First-principles data

InGaZnO4 (amorphous, low density, 5.53 g/cm³), O atom (bonded to 1 In, 1 Ga and 1 Zn; 3.68 Å from the defect) at interstitial H (charge -1; as a hydroxyl; nearest metals Zn at 2.4 Å, Zn at 2.6 Å, In at 2.8 Å, Zn at 3.2 Å and In at 3.3 Å)
functional: r2SCAN
remark: not checked against measurements; a learned potential made the glass; metals trap two of the electrons, and in HSE06 such forms are almost never as stable as charge +1; without the cell's charged background, about 0.2 eV higher per unit of positive charge; with the core hole its sign may differ
O 1s binding energy shift in the initial-state approximation, relative to the O mean in the pristine film: -0.30 eV
initial-state chemical shift of the O 1s XPS binding energy from the same atom's defect-free value: -0.09 eV

a-InGaZnO (In:Ga:Zn = 2:1:2), O atom (bonded to 1 In and 2 Zn; 3.00 Å from the defect) at interstitial H (charge -1; as a hydroxyl; nearest metals Zn at 2.4 Å, Zn at 2.4 Å, Zn at 2.6 Å, In at 2.9 Å and In at 3.0 Å)
functional: r2SCAN
remark: not checked against measurements; a learned potential made the glass; it may ionize in a larger cell; metals trap two of the electrons, and in HSE06 such forms are almost never as stable as charge +1; includes a lasting rearrangement of the glass; without the cell's charged background, about 0.2 eV higher per unit of positive charge; with the core hole its sign may differ
O 1s binding energy shift in the initial-state approximation, relative to the O mean in the pristine film: -0.42 eV
initial-state chemical shift of the O 1s XPS binding energy from the same atom's defect-free value: -0.32 eV

a-InGaZnO (In:Ga:Zn = 1:1:4), O atom (bonded to 2 In and 2 Zn; 3.32 Å from the defect) at interstitial H (charge -1; as H on metal; nearest metals Zn at 1.7 Å, Zn at 1.8 Å, Zn at 2.2 Å, Zn at 2.7 Å and Zn at 2.9 Å)
functional: r2SCAN
remark: not checked against measurements; a learned potential made the glass; usually not the lowest form at this charge; without the cell's charged background, about 0.2 eV higher per unit of positive charge; with the core hole its sign may differ
O 1s binding energy shift in the initial-state approximation, relative to the O mean in the pristine film: 0.55 eV
initial-state chemical shift of the O 1s XPS binding energy from the same atom's defect-free value: 0.10 eV

a-InGaZnO (In:Ga:Zn = 2:1:1), O atom (bonded to 2 In and 2 Zn; 3.63 Å from the defect) at an O vacancy (charge 0; the missing O was bonded to 2 In and 2 Zn; nearest metals In at 1.3 Å, In at 1.8 Å, Zn at 2.3 Å, Zn at 2.7 Å and Ga at 3.5 Å)
functional: r2SCAN
remark: not checked against measurements; a learned potential made the glass; includes a lasting rearrangement of the glass; with the core hole its sign may differ
O 1s binding energy shift in the initial-state approximation, relative to the O mean in the pristine film: 0.15 eV
initial-state chemical shift of the O 1s XPS binding energy from the same atom's defect-free value: -0.03 eV

amorphous In-Ga-Zn oxide (In:Ga:Zn = 3:1:1), O atom (bonded to 2 In and 1 Zn; 3.77 Å from the defect) at an O vacancy (charge 0; the missing O was bonded to 2 In and 1 Zn; nearest metals In at 1.3 Å, In at 2.2 Å, Zn at 2.8 Å, Ga at 3.2 Å and In at 3.5 Å)
functional: r2SCAN
remark: not checked against measurements; a learned potential made the glass; includes a lasting rearrangement of the glass; with the core hole its sign may differ
O 1s binding energy shift in the initial-state approximation, relative to the O mean in the pristine film: -0.37 eV
initial-state chemical shift of the O 1s XPS binding energy from the same atom's defect-free value: 0.06 eV

amorphous In-Ga-Zn oxide (In:Ga:Zn = 10:1:1), O atom (bonded to 3 In; to 4 In without the defect; 2.24 Å from the defect) at an O vacancy (charge +2; the missing O was bonded to 3 In; nearest metals In at 1.9 Å, In at 2.2 Å, In at 2.6 Å, In at 3.5 Å and In at 3.7 Å)
functional: r2SCAN
remark: not checked against measurements; a learned potential made the glass; the structure isn't a minimum in HSE06; includes a lasting rearrangement of the glass; without the cell's charged background, about 0.2 eV higher per unit of positive charge; with the core hole its sign may differ
O 1s binding energy shift in the initial-state approximation, relative to the O mean in the pristine film: -0.36 eV
initial-state chemical shift of the O 1s XPS binding energy from the same atom's defect-free value: -0.22 eV

a-InGaZnO (In:Ga:Zn = 1:1:2), O atom (bonded to 2 Ga and 1 Zn; 3.62 Å from the defect) at interstitial H (charge -1; as a hydroxyl; nearest metals Ga at 2.5 Å, Zn at 2.8 Å, In at 2.9 Å, Ga at 3.0 Å and Zn at 3.3 Å)
functional: r2SCAN
remark: not checked against measurements; a learned potential made the glass; metals trap two of the electrons, and in HSE06 such forms are almost never as stable as charge +1; includes a lasting rearrangement of the glass; without the cell's charged background, about 0.2 eV higher per unit of positive charge; with the core hole its sign may differ
O 1s binding energy shift in the initial-state approximation, relative to the O mean in the pristine film: 0.07 eV
initial-state chemical shift of the O 1s XPS binding energy from the same atom's defect-free value: -0.09 eV

a-InGaZnO (In:Ga:Zn = 5:1:6), O atom (bonded to 1 In and 3 Zn; 2.86 Å from the defect) at interstitial H (charge -1; as a hydroxyl; nearest metals Zn at 2.3 Å, Zn at 2.3 Å, Zn at 2.5 Å, In at 2.6 Å and Ga at 2.7 Å)
functional: r2SCAN
remark: not checked against measurements; a learned potential made the glass; it may ionize in a larger cell; metals trap two of the electrons, and in HSE06 such forms are almost never as stable as charge +1; includes a lasting rearrangement of the glass; without the cell's charged background, about 0.2 eV higher per unit of positive charge; with the core hole its sign may differ
O 1s binding energy shift in the initial-state approximation, relative to the O mean in the pristine film: 0.01 eV
initial-state chemical shift of the O 1s XPS binding energy from the same atom's defect-free value: 0.36 eV

a-InGaZnO (In:Ga:Zn = 4:2:3), O atom (bonded to 2 In and 2 Zn; 3.70 Å from the defect) at an O vacancy holding one H (charge +1; as H on metal; the missing O was bonded to 3 In and 1 Zn; nearest metals In at 1.9 Å, Zn at 2.0 Å, In at 2.5 Å, In at 3.1 Å and Zn at 3.5 Å)
functional: r2SCAN
remark: not checked against measurements; a learned potential made the glass; without the cell's charged background, about 0.2 eV higher per unit of positive charge; with the core hole its sign may differ
O 1s binding energy shift in the initial-state approximation, relative to the O mean in the pristine film: 0.20 eV
initial-state chemical shift of the O 1s XPS binding energy from the same atom's defect-free value: 0.06 eV

a-InGaZnO (In:Ga:Zn = 3:1:2), O atom (bonded to 2 In and 1 Ga; 3.28 Å from the defect) at interstitial H (charge +1; as a hydroxyl; nearest metals Zn at 2.5 Å, In at 2.5 Å, Zn at 2.7 Å, In at 2.8 Å and Ga at 3.5 Å)
functional: r2SCAN
remark: not checked against measurements; a learned potential made the glass; includes a lasting rearrangement of the glass; without the cell's charged background, about 0.2 eV higher per unit of positive charge; with the core hole its sign may differ
O 1s binding energy shift in the initial-state approximation, relative to the O mean in the pristine film: 0.31 eV
initial-state chemical shift of the O 1s XPS binding energy from the same atom's defect-free value: 0.16 eV

amorphous oxide of In and Zn in the atomic ratio 1:2, O atom (bonded to 2 In and 2 Zn; 3.02 Å from the defect) at interstitial H (charge -1; as a hydroxyl; nearest metals Zn at 2.4 Å, Zn at 2.5 Å, In at 2.6 Å, In at 2.6 Å and In at 2.8 Å)
functional: r2SCAN
remark: not checked against measurements; a learned potential made the glass; it may ionize in a larger cell; metals trap two of the electrons, and in HSE06 such forms are almost never as stable as charge +1; includes a lasting rearrangement of the glass; without the cell's charged background, about 0.2 eV higher per unit of positive charge; with the core hole its sign may differ
O 1s binding energy shift in the initial-state approximation, relative to the O mean in the pristine film: 0.01 eV
initial-state chemical shift of the O 1s XPS binding energy from the same atom's defect-free value: -0.03 eV

glassy Ga2O3, O atom (neighbours Ga at 1.88 Å (which has 5 O), Ga at 1.92 Å (5 O), Ga at 1.96 Å (5 O)), quenched sample no. 4, free of defects
functional: r2SCAN
remark: not checked against measurements; a learned potential made the glass
O 1s binding energy shift in the initial-state approximation, relative to the O mean in the pristine film: -0.42 eV